First-principles data

formula & case & functional & remark & d(Ge–F) of the new bond in the product [Å] & d(Ge–H) of the new bond in the product [Å] \\
\hline
(2×1)-reconstructed Ge(100) surface with each dimer atom capped by a single Cl & etch step (*Ge)2GeCl2 + HF(g) → (*Ge)GeCl2F + *GeH (HF breaking the Ge-Ge back bond; once the site has reacted with 1 Cl2), A$_{cell}$ = 1.28 nm² & r2SCAN+rVV10 & includes the strain of a crowded layer & 1.78 & 1.54 \\